Simulation summary

When BiTaO4 (phase not stated) is measured, the band gap is 2.7 eV. With hybrid DFT (HSE06), we obtain for orthorhombic bismuth orthotantalate a calculated bandgap energy of 4.5 eV.